crystal; case; method; remark; result
Si-Si bond oxidation in an aqueous medium with HO2⁻ as the oxidant (silicon represented by a SiH2(SiH3)-SiH3 cluster); 3 further explicit waters, etchant at 1 mol/L, an alternative to the lowest path found, multistep oxidation; r2SCAN-D4/SMD//B3LYP-D4; this method missed its lab check; ΔG‡ at 25 °C (maximum rise in G from the reactants or any prior minimum) 28.9 kJ mol⁻¹
the aqueous oxidation of the Si-As bond of SiH2(OH)-AsH2 (a cluster model of arsenic-doped silicon) by H2O2; 3 further explicit waters, etchant at 1 mol/L, multistep oxidation; r2SCAN-D4/SMD//B3LYP-D4; "this method missed its lab check; in ωB97M-V/SMD it lies below a neighboring minimum, so is no barrier from that side"; ΔG at 25 °C from the separated reactants to the first transition state (Si–O bond formation with hydrogen transfer) 51.7 kJ mol⁻¹